DFT results

We ran a collision-limit estimate on r2SCAN-D4//PBE0-D3(BJ) with Lindemann falloff on the gas-phase reaction SiH3F → SiH2F + H (remark: not checked against measurements) and found that its common logarithm of an upper bound to k in s⁻¹ at 300 °C, N2 bath gas at 100 Pa is -20.1. When the gas-phase reaction SiI3OCH(CH3)2 → SiI2OCH(CH3)2 + I is calculated with a collision-limit estimate on CCSD(T)//PBE0-D3(BJ) with Lindemann falloff (remark: not checked against measurements), the common logarithm of an upper bound to k in s⁻¹ at 300 °C, N2 bath gas at 100 Pa is -9.2. When the gas-phase reaction Rh(EtCp)(cod) → Rh(cod) + EtCp (cod: 1,5-cyclooctadiene) is calculated with a collision-limit estimate on PBE0-D3(BJ) with Lindemann falloff (remark: not checked against measurements), the common logarithm of an upper bound to k in s⁻¹ at 300 °C, N2 bath gas at 100 Pa is -13.0. When the gas-phase reaction Ni(acac)2 → Ni(acac) + acac (acac: acetylacetonate) is calculated with a collision-limit estimate on ωB97M(2)//PBE0-D3(BJ) with Lindemann falloff (remark: not checked against measurements; a ground state's spin is unsure), the common logarithm of an upper bound to k in s⁻¹ at 300 °C, N2 bath gas at 100 Pa is -12.2. When the gas-phase reaction AlH2(Me-amd) → AlH2(CH3NC(CH3)NCH2) + H (Me-amd: N,N'-dimethylacetamidinate) is calculated with a collision-limit estimate on ωB97M-V//PBE0-D3(BJ) with Lindemann falloff (remark: not checked against measurements), the common logarithm of an upper bound to k in s⁻¹ at 300 °C, N2 bath gas at 100 Pa is -17.0. We ran a collision-limit estimate on ωB97M(2)//PBE0-D3(BJ) with Lindemann falloff on the gas-phase reaction N(CH3)3 → N(CH3)2 + CH3 (remark: not checked against measurements) and found that its common logarithm of an upper bound to k in s⁻¹ at 300 °C, N2 bath gas at 100 Pa is -10.7. When the gas-phase reaction SiH2(CH3)2 → SiH(CH3)2 + H is calculated with a collision-limit estimate on ωB97M(2)//PBE0-D3(BJ) with Lindemann falloff (remark: not checked against measurements), the common logarithm of an upper bound to k in s⁻¹ at 300 °C, N2 bath gas at 100 Pa is -18.7. When the gas-phase reaction ZnBr2 → ZnBr + Br is calculated with a collision-limit estimate on r2SCAN-D4//PBE0-D3(BJ) with Lindemann falloff (remark: not checked against measurements), the common logarithm of an upper bound to k in s⁻¹ at 300 °C, N2 bath gas at 100 Pa is -22.3. We ran a collision-limit estimate on r2SCAN-D4//PBE0-D3(BJ) with Lindemann falloff on the gas-phase reaction Ru(C2H5)Cp(CO)2 → RuCp(CO)2 + C2H5 (remark: not checked against measurements) and found that its common logarithm of an upper bound to k in s⁻¹ at 300 °C, N2 bath gas at 100 Pa is 1.7. We ran a collision-limit estimate on ωB97M-V//PBE0-D3(BJ) with Lindemann falloff on the gas-phase reaction Al(N(CH3)2)F2 → Al(N(CH3)2)F + F (remark: not checked against measurements) and found that its common logarithm of an upper bound to k in s⁻¹ at 300 °C, N2 bath gas at 100 Pa is -42.6. When the gas-phase reaction PhEt → cyclo[C(CH2)CHCHCHCHCH] + CH3 (PhEt: ethylbenzene) is calculated with a collision-limit estimate on r2SCAN-D4//PBE0-D3(BJ) with Lindemann falloff (remark: not checked against measurements), the common logarithm of an upper bound to k in s⁻¹ at 300 °C, N2 bath gas at 100 Pa is -7.6. When the gas-phase reaction CH3C(CH2)NH2 → CH2C(CH2)NH2 + H is calculated with a collision-limit estimate on PBE0-D3(BJ) with Lindemann falloff (remark: not checked against measurements), the common logarithm of an upper bound to k in s⁻¹ at 300 °C, N2 bath gas at 100 Pa is -16.3. We ran a collision-limit estimate on ωB97M-V//PBE0-D3(BJ) with Lindemann falloff on the gas-phase reaction NHCHCHNH → NHCHCNH + H (remark: not checked against measurements) and found that its common logarithm of an upper bound to k in s⁻¹ at 300 °C, N2 bath gas at 100 Pa is -18.5. When the gas-phase reaction IrF3 → IrF2 + F is calculated with a collision-limit estimate on r2SCAN-D4//PBE0-D3(BJ) with Lindemann falloff (remark: not checked against measurements), the common logarithm of an upper bound to k in s⁻¹ at 300 °C, N2 bath gas at 100 Pa is -16.6. When the gas-phase reaction CH2C(NH2)NH2 → CH2CNH2 + NH2 is calculated with a collision-limit estimate on ωB97M-V//PBE0-D3(BJ) with Lindemann falloff (remark: not checked against measurements), the common logarithm of an upper bound to k in s⁻¹ at 300 °C, N2 bath gas at 100 Pa is -19.2. We ran a collision-limit estimate on PBE0-D3(BJ) with Lindemann falloff on the gas-phase reaction CH2CHC(O)CHCHCCH → CHCCHCHCO + CH2CH (remark: not checked against measurements) and found that its common logarithm of an upper bound to k in s⁻¹ at 300 °C, N2 bath gas at 100 Pa is -11.6. We ran a collision-limit estimate on CCSD(T)//PBE0-D3(BJ) with Lindemann falloff on the gas-phase reaction SiH3CH3 → CH3 + SiH3 (remark: not checked against measurements) and found that its common logarithm of an upper bound to k in s⁻¹ at 300 °C, N2 bath gas at 100 Pa is -15.6. When the gas-phase reaction WOF2 → WOF + F is calculated with a collision-limit estimate on ωB97M(2)//PBE0-D3(BJ) with Lindemann falloff (remark: not checked against measurements; the products need a change of spin), the common logarithm of an upper bound to k in s⁻¹ at 300 °C, N2 bath gas at 100 Pa is -39.4. We ran a collision-limit estimate on ωB97M(2)//PBE0-D3(BJ) with Lindemann falloff on the gas-phase reaction cyclo[CH(CH2CH3)CH2CH2CH2CH2] → cyclo[CH(CH2)CH2CH2CH2CH2] + CH3 (remark: not checked against measurements) and found that its common logarithm of an upper bound to k in s⁻¹ at 300 °C, N2 bath gas at 100 Pa is -15.2. We ran a collision-limit estimate on r2SCAN-D4//PBE0-D3(BJ) with Lindemann falloff on the gas-phase reaction WOBr3 → WOBr2 + Br (remark: not checked against measurements; a ground state's spin is unsure) and found that its common logarithm of an upper bound to k in s⁻¹ at 300 °C, N2 bath gas at 100 Pa is -13.1. When the gas-phase reaction PtF3 → PtF2 + F is calculated with a collision-limit estimate on r2SCAN-D4//PBE0-D3(BJ) with Lindemann falloff (remark: not checked against measurements; spin-orbit coupling is treated only roughly), the common logarithm of an upper bound to k in s⁻¹ at 300 °C, N2 bath gas at 100 Pa is -9.0. We ran a collision-limit estimate on PBE0-D3(BJ) with Lindemann falloff on the gas-phase reaction Al(CH3CH(CH2)CH3)2(acac) → Al(CH3CH(CH2)CH3)2 + acac (acac: acetylacetonate) (remark: not checked against measurements) and found that its common logarithm of an upper bound to k in s⁻¹ at 300 °C, N2 bath gas at 100 Pa is -28.6. We ran a collision-limit estimate on ωB97M-V//PBE0-D3(BJ) with Lindemann falloff on the gas-phase reaction CHCCHCHCCH → CHCCHCCCH + H (remark: not checked against measurements) and found that its common logarithm of an upper bound to k in s⁻¹ at 300 °C, N2 bath gas at 100 Pa is -21.3. When the gas-phase reaction TiCl4 → TiCl3 + Cl is calculated with a collision-limit estimate on CCSD(T)//PBE0-D3(BJ) with Lindemann falloff (remark: not checked against measurements), the common logarithm of an upper bound to k in s⁻¹ at 300 °C, N2 bath gas at 100 Pa is -17.6.